Calculated properties

When LaIn$_2$Ga$_4$ (space group Cmm2, No. 35) is calculated with LDA (remark: doubtful: it includes the strain energy of another functional's geometry), the mixing enthalpy with respect to P4/nbm LaIn$_6$ and P4/nbm LaGa$_6$ is 33.30 meV atom⁻¹.